Simulation summary

1. c-In2O3, In-site Si next to O-site N, charge +4, C1 symmetry, local vibrational mode: the 4th highest of 6 found about its light atoms: r2SCAN (remark: the defect has a further local mode, which wasn't calculated) share of the mode's kinetic energy (on an O 1.65 Å from the defect's Si) 0.55, share of the mode's kinetic energy (on the defect's Si) 0.18, share of the mode's kinetic energy (on an O 1.64 Å from the defect's Si) 0.13, share of the mode's kinetic energy (on an O 1.61 Å from the defect's Si) 0.07, share of the mode's kinetic energy (on the defect's N) 0.04
2. one He atom on free-standing monolayer h-BN with a triangular nine-atom hole (six B and three N) whose 9 rim atoms each carry one H, at the transition state for permeation: r2SCAN+rVV10 widening of the opening (mean in-plane move of the nearest N atoms away from the guest) 0.01 Å
3. a (100) superlattice of anatase TiO2 and SiO2, 3 and 1 cation planes in turn, stress-free, space group Pmma, the ideal anatase cell's axes, single domain at 0 K and fixed strain: PBEsol (remark: the same calculation in r2SCAN+rVV10 missed its lab check) mean static permittivity 31.3, static permittivity normal to the layers 32.2, static permittivity along a 32.2, static permittivity along b 40.5, static permittivity along c 21.2
4. aqueous ZrF3-OZr(OH)3 + HF reaction (Zr–O cleavage, ZrO2 cluster model), plus 3 explicit H2O, etchant conc. 1 M, route beginning with attachment of the incoming group to the metal: ωB97M-V/SMD//B3LYP-D4 (remark: this method missed its lab check; includes the metal's uptake of water; the metal may hold too few waters; forms with a further bridge, which can be much lower, were left out) electronic energy of the first intermediate relative to the separated reactants (with the bond whole and a new group other than water on the metal) -217.6 kJ/mol, electronic energy of the second transition state relative to the separated reactants (2 H transfers) -145.7 kJ/mol, electronic energy of the second intermediate relative to the separated reactants (with the bond whole and a new group other than water on the metal) -218.6 kJ/mol, electronic energy of the third transition state relative to the separated reactants (Zr-O breaks) -160.3 kJ/mol
5. vacuum-separated ZrO2 (100) slab containing 6 cation planes and constructed from the antipolar orthorhombic structure (space group Pbca), Miller indices referred to a 10.1 × 5.3 × 5.1 Å cell, 3 H2O adsorbed per 27 Å² surface cell on each side: r2SCAN on r2SCAN+rVV10 geometries (remark: the same calculation in r2SCAN+rVV10 missed its lab check; the bare film is only metastable) energy change from the bare film (per H2O taken up, negative if favorable) -1.316 eV
6. zircon-type HfSiO4, Hf-site Cu, M_tot = 1 μ_B at q = -2, M_tot = 0 μ_B at q = -3: HISS (remark: such values missed their lab check) vertical emission energy if radiative (electron capture at charge -2) 1.20 eV, vertical photoionization energy (electron release from charge -3) 3.38 eV, vertical emission energy if radiative (hole capture at charge -3) 4.82 eV, vertical photoionization energy (hole release from charge -2) 7.01 eV
7. equilibrium in water between reactants [Sb(OH)6]⁻ + H3PO4 and products [Sb(H2PO4)(OH)5]⁻ + H2O, ligand, in any protonation state: phosphate: ωB97M-V/SMD//B3LYP-D4 with 12 explicit outer waters (remark: not checked against measurements, and ωB97M-V/SMD's mean absolute error on binding constants is 2.5 log units) log10 of the equilibrium constant at 25 °C 1.7, standard Gibbs energy of reaction at 25 °C -9.9 kJ/mol
8. α-quartz SiO2 (P3221), O monovacancy next to Si-site C, total magnetization (μB): 0 for q = +2, 1 for q = +1, metastable minimum for q = +1: DD-r2SCAN (remark: one charge is never the lowest (negative U); an unsure charge correction; such barriers missed their lab check, and real ones can be far lower) classical capture barrier from the configuration-coordinate curves (hole capture at charge +1) 1.20 eV, Marcus capture barrier (hole capture at charge +1) 1.20 eV
9. Si3N4 on polar Al0.25Ga0.75N surfaces, N atom (bonded to 2 Si at 1.68 to 1.71 Å and 1 Ga at 1.91 Å; 2.7 Å from the defect's centre; 1.1 Å into the amorphous Si3N4 from the interface at the metal face (0001) of Al0.25Ga0.75N) at an N dangling bond (backed by two Si and one Al) (charge -1; 1.1 Å into the amorphous Si3N4 from the interface at the metal face (0001) of Al0.25Ga0.75N) in a stack: PBEsol ΔSCF on HSE06 geometries (remark: atoms' shifts narrowly missed their lab check; one small model of the interface) core-level N 1s binding-energy shift (relative to the same atom without the defect) -0.71 eV, initial-state part of the N 1s shift (relative to the same atom without the defect) -0.70 eV, final-state (screening) part of the N 1s shift (relative to the same atom without the defect) -0.01 eV
10. breaking of the silicon-silicon bond in Si(OH)F2-SiH3 (a molecular model of silicon) by HF under aqueous conditions, plus 3 explicit H2O, etchant conc. 1 M, proceeding associatively: ωB97M-V/C-PCM//B3LYP-D4 (remark: this method missed its lab check) Gibbs energy of the product complex relative to the separated reactants (25 °C) -91.7 kJ/mol
11. thermal IrSi ALD on IrSi(011) (Si termination, b < a < c) with IrH(PF3)4 precursor followed by SiH3CH3 co-reactant, doses: 10 Pa for 2 s then 100 Pa for 10 s, with 5 s purges: a mean-field microkinetic model on r2SCAN+rVV10//rev-vdW-DF2 (worse than guessing on published processes) (remark: this model missed its lab check; growth from the precursor alone may be false; no growth of IrSi, with solid IrP2 favoured; that may be false, as this functional puts deposition too far uphill) net Ir growth per cycle (100 °C) 0.00 atoms/nm², net Si growth per cycle (100 °C) 0.00 atoms/nm²
12. germanium (100) surface in the 2×1 reconstruction with one hydrogen atom bonded to each dimer atom, C atom (in C5H5Mg; bonded to H, 2 C and Mg; one of 5 alike) of the adsorbed product of the step Ge-H* + MgCp2 → Ge-Mg(C5H5)* + CpH, adsorbed at an areal density of 0.78/nm²: PBEsol ΔSCF on r2SCAN+rVV10 geometries (remark: not checked against measurements; the product may have lower forms) core-level C 1s binding-energy shift (relative to C bonded to H, 2 C and Mg in gaseous MgCp2) -0.55 eV
13. dissociation of adsorbed HCHO into adsorbed CH2 and O on the Si/Ti-terminated Ti5Si3(0001) surface: r2SCAN+rVV10//rev-vdW-DF2 (remark: the same calculation in rev-vdW-DF2 missed its lab check; run without spin, with rev-vdW-DF2's change with spin added; the program warned about an electronic state) activation barrier from the adsorbed reactant 0.65 eV, energy of the transition state relative to the gas-phase reactant -2.74 eV
14. [Co(C2H3O2)2(H2O)4]⁺(aq), octahedral, singlet, ligand bound by 2 carboxyl O; ligand, in any protonation state: acetate: B3LYP-D4/C-PCM with no outer waters O-H bond length of the most positive H 0.974 Å, zero-point energy 541.2 kJ/mol, coordination number of Co 6
15. dissociation of adsorbed SiH2Cl2 into SiHCl2* and H* on Si-terminated WSi2(112) (tetragonal phase) bearing 4.0 N(CH3)2 per nm², cell cross-section 1.24 nm^2: harmonic transition-state theory on RPBE//rev-vdW-DF2 (remark: the barrier may be too high, as the path starts above the reactants' lowest state) log10 of the backward rate constant in s⁻¹ (300 °C, per site at unit coverages) -0.8, log10 of the reaction probability per collision from the gas (300 °C, if the layer doesn't block it) -23.3
16. zinc-blende SiGe (F-43m), C on Si's site next to interstitial H, an ordered alloy, charge 0, C3v symmetry: r2SCAN bond length H-C (at the defect, 64-site cell, one k-point) 1.110 Å, net spin moment 1 μB